DFT results

Task: estimate the r2SCAN result for AuGeAs (C2) (at 600 K).
Answer: median mean free path of heat-carrying phonons 84 nm, median group velocity of heat-carrying phonons 1.9 km s⁻¹ and median relaxation time τ of the heat carriers 37 ps

Q: What does r²SCAN+U give for FeAl(BO3)2 (R-3, rhombohedral)?
A: The energy above the ground-state hull is 5 meV atom⁻¹ and the mass per unit volume is 3.93 g/cc.

Task: estimate the r²SCAN+rVV10 result for K2CaZrSe4 (P2/m, monoclinic).
Answer: rms displacement of K along the a axis at 298 K 0.133 angstrom, √⟨u_b²⟩ of K at 298 K 0.129 angstrom, K c-axis RMS displacement at 298 K 0.121 angstrom, rms displacement of Ca along the a axis at 298 K 0.094 angstrom, √⟨u_b²⟩ of Ca at 298 K 0.096 angstrom and Ca c-axis RMS displacement at 298 K 0.106 angstrom

Task: estimate the HSE06 result for the Ca 2p3/2 core level of CaV2O6 (C2/m, monoclinic).
Answer: EB referred to the valence-band maximum (VBM) 342.50 eV